DFT results

HfZr2N3 in Cmmm by PET-OMat-S (machine-learned potential) -> ΔEf -1.8 eV/atom
InGaO3 in Cm, +3% uniaxial strain along [001], other dimensions held by LDA -> calculated bandgap energy 1.0 eV; vs observed: unstrained InGaO3 (β-Ga2O3 type, C2/m): band gap = 3.3 eV (approximate)
BiTlCs2Cl6 in Fm-3m by PET-OMAD-S (machine-learned potential) -> ΔEf -1.5 eV/atom
AlInO3 in R32, under biaxial strain of +1.6% in the (11-20) plane, other dimensions fixed by GGA-PBEsol -> calculated smallest valence-to-conduction band gap at the same k-point 2.509 eV